First-principles data

formula  space group  system  theory  remark  result
gas-phase dissociative ionization e⁻ + Rh(Me-amd)(CO) → Rh(Me-amd) + CO⁺ + 2 e⁻  -  Me-amd: N,N'-dimethylacetamidinato  B2GP-PLYP-D3(BJ)//ωB97X-D3(BJ)  not checked against measurements; a ground state's spin is unsure; spin-contaminated  thermochemical threshold energy at 0 K 16.76 eV
β-Si3N4(0001) with 6.0 NH2 and 6.0 NH per nm²  -  band of the bend of NH bonded to two Si (the lower in wavenumber of 2 such; one mode per cell) at the reacting site before the step N-H* + SiMe2(NMe2)2 → N-SiMe2(NMe2)* + HNMe2, 1.5 nm² cell  r2SCAN+rVV10  less sure, as it couples to atoms that were held  share of the named motion in the band 79 %
gas-phase dissociation HfCl3(NC4H8)⁺ → HfCl3 + NC4H8⁺ (rearranged)  -  ligand: pyrrolidino  ωB97M-V//ωB97X-D3(BJ)  not checked against measurements  dissociation energy at 0 K 1.15 eV
4H-silicon carbide  P6$_{3}$mc  Au incorporated on the Si sublattice, on the hexagonal site of Si, net spin 2 μB at charge -1 and 1 μB at charge -2  DD-r2SCAN  such values missed their lab check  emission width at 0 K (electron capture at charge -1) 0.29 eV; emission width at 0 K (hole capture at charge -2) 0.31 eV